Computed values

## Al7 In1 N8 (No. 8), Si at an interstitial site (Si_i), ordered phase of the alloy
DD-RSH-CAM results
Si–N nearest-neighbour bond length for charge +2: 1.70 Å
Si–N nearest-neighbour bond length for charge 0: 1.65 Å
Si–N nearest-neighbour bond length for charge -1: 1.71 Å
Si–N nearest-neighbour bond length for charge -2: 1.81 Å